Simulation summary

With HISS, we obtain for Ag$_{Ir}$ in D019 Ir$_3$Mo (1 in every 18 substituted) an electronic DOS in a window of about ±0.4 eV centered on the Fermi energy of 0.448 states/eV per atom.